β-Ga2O3 (C2/m), Sn on Ga's site, octahedral Ga site, charge +1, no free-carrier scattering, 1e20 defects/cm³, axes b < c < a
functional: HSE06 (partly with r²SCAN force constants) + T-matrix and Boltzmann transport
remark: the same calculation in r2SCAN missed its lab check on dopants that give free carriers; the defect's scattering is probably a little low
lattice thermal conductivity at 300 K (along a): 11.7 W/(m K)
lattice thermal conductivity at 300 K (along b): 18.8 W/(m K)
lattice thermal conductivity at 300 K (perpendicular to a and b): 15.8 W/(m K)

surface-bound CH2C(CH2)NH2 on silicon-terminated CoSi2(111)
functional: optB88-vdW//rev-vdW-DF2
remark: the same calculation in rev-vdW-DF2 missed its lab check
formation energy (against CH4(g), NH3(g) and H2(g)): 2.30 eV

Al(iPr-amd)(CH3) on the Al/Ni-terminated NiAl(110) surface, iPr-amd: N,N'-diisopropylacetamidinate
functional: rev-vdW-DF2
longest C-N bond length within the adsorbate: 1.50 Å

isolated system of one neutral magnesium atom and one neutral manganese atom, head-on impact, CM-frame energies, lowest electronic state obtained
functional: scalar-relativistic PBE0
remark: not checked against measurements
distance of closest approach (at 1000 eV): 0.4243 Å
distance of closest approach (at 3000 eV): 0.277 Å

N on O's site in amorphous In-Ga-Zn oxide (In:Ga:Zn = 1:2:1), at an O site originally bonded to Ga at 1.88 Å, Ga at 1.93 Å, Ga at 1.98 Å, Fermi level at the conduction band minimum, against ½N2 and ½O2
functional: HSE06
remark: a learned potential made the glass; not checked against measurements, and a related check on crystals missed; one site in one model
formation energy (charge +1): 5.33 eV

otherwise passivated Si(001)-(2×1):Cl surface, reaction SnCl2(g) → SnCl2* (addition to dangling bonds; the Sn atom bridges the two sites) at the two atoms of one dimer (bare Si and bare Si), cell area 2.36 nm²
functional: r²SCAN+rVV10
remark: its k-points omit Γ, so the gap may be too wide
highest occupied level of the slab (before the step, relative to vacuum): -6.06 eV
lowest unoccupied level of the slab (before the step, relative to vacuum): -4.90 eV

Hf5NiSb3 (P63/mcm, No. 193), geometry optimized at the r²SCAN level
functional: r²SCAN
product ρλ of resistivity and mean free path (constant mean free path, along a): 32.5 ×10⁻¹⁶ Ω m²
product ρλ of resistivity and mean free path (constant mean free path, along c): 9.81 ×10⁻¹⁶ Ω m²
product ρλ of resistivity and mean free path (constant mean free path, from the conductivity's mean over directions): 18.4 ×10⁻¹⁶ Ω m²

gas-phase reaction of Ru(CO)3 with N2H4 giving the oxidative-addition product Ru(NH2)2(CO)3
functional: r²SCAN-D4//ωB97X-D3(BJ)
remark: the same calculation in ωB97M-V missed its lab check on activation energies; spin-contaminated; a lower saddle may exist
activation enthalpy at 298 K (from separated reactants, singlet path): -54.1 kJ/mol

Zr(CH3)2Cp adsorbed on Si-terminated ZrSi2(021) (axes c < a < b)
functional: rev-vdW-DF2
C-C bond length within the adsorbate: 1.42 Å

gas-phase dissociative electron attachment e⁻ + SeH(vinyl) → Se(vinyl) + H⁻
functional: r²SCAN-D4//ωB97X-D3(BJ)
remark: not checked against measurements
thermochemical threshold energy at 0 K: 2.34 eV

OH-terminated SiO2(101) (α-cristobalite, single silanols, 4.9 OH nm⁻²), etch step (*O)3Sn(OH) + HF(g) → (*O)3SnF + H2O(g) (HF replacing OH; Sn in place of the reacting Si atom), cell area 1.63 nm²
functional: r²SCAN+rVV10
remark: the saddle covers only a later part of the step
Sn-F distance at the transition state (a bond that the reaction forms): 1.92 Å
O-H distance at the transition state (a bond that the reaction forms): 0.97 Å
F-H distance at the transition state (a bond that the reaction breaks): 1.87 Å
Sn-O distance at the transition state (a bond that the reaction breaks): 3.26 Å

gas-phase dissociative electron attachment e⁻ + RhCp(CO)(py) → RhCp(CO)⁻ + pyridine, py: pyridine
functional: PBE0-D3(BJ)//ωB97X-D3(BJ)
remark: not checked against measurements
thermochemical threshold energy at 0 K: 0.01 eV

CH2CCH2 on Pt(111)
functional: detailed balance with unit sticking on optB88-vdW//rev-vdW-DF2
remark: the same calculation in rev-vdW-DF2 missed its lab check on binding energies
log10 of the desorption rate constant in s⁻¹ (200 °C): -5.5
log10 of the desorption rate constant in s⁻¹ (300 °C): -1.4
log10 of the desorption rate constant in s⁻¹ (400 °C): 1.4

solid Sn(C6H11)3Cl (C6H11 has SMILES [CH-]1CCCCC1), P21/c phase, molecular solid, 4 formula units in each primitive cell
functional: rev-vdW-DF2
remark: the crystal's structure is less sure, from a coarse mesh
mean Sn-Cl bond length: 2.487 Å
mean Sn-C bond length: 2.196 Å
shortest intermolecular H-H contact: 2.12 Å
shortest intermolecular Cl-C contact: 3.33 Å
shortest intermolecular Cl-H contact: 2.81 Å
shortest intermolecular Sn-Cl contact: 3.10 Å

aqueous-phase scission of the silicon–germanium bond in SiH(GeH3)2-GeH3 (a molecular model for SiGe) by the F⁻ ion, 3 additional explicit water molecules, 1 M etchant, associative mechanism
functional: PBE0-D3(BJ)/SMD//B3LYP-D4
remark: this method missed its lab check; ωB97M-V's barriers for Ge and SiGe are far above those from measured etch rates
Gibbs energy barrier at 25 °C (largest rise from the reactants or any minimum reached first): 103.9 kJ/mol
log10 of the Eyring rate per bond in s⁻¹ (25 °C, 1 mol/L of etchant): -5.4

polar orthorhombic HfO2 (space group Pca2_1) with 3.12% of the cations replaced by Sc and 1.56% of the anions replaced by H, cell and ions relaxed to zero stress, single Hf31ScO63H SQS cell, single-domain state, 1 along the long axis, 3 along P measured from the fluorite phase
functional: LDA
remark: not checked against measurements
piezoelectric constant e33: -1.40 C/m²
piezoelectric constant e31: -1.22 C/m²
piezoelectric constant e32: -1.33 C/m²
piezoelectric constant e15: -0.16 C/m²
piezoelectric constant e24: 0.67 C/m²